First-principles data

| Compound | System | Method | Remark | NQCC C_Q for ¹⁷O [MHz] |
|---|---|---|---|---|
| amorphous InGaZnO4 of low density (5.24 g/cm³) | O atom (bonded to 2 In and 1 Zn; 2.82 Å from the defect) at interstitial H (charge +1; as a hydroxyl; nearest metals Zn at 2.4 Å, In at 2.6 Å, In at 2.9 Å, In at 3.1 Å and Ga at 3.2 Å) | LAK on r²SCAN geometries | such values missed their lab check; a learned potential made the glass | 4.19 |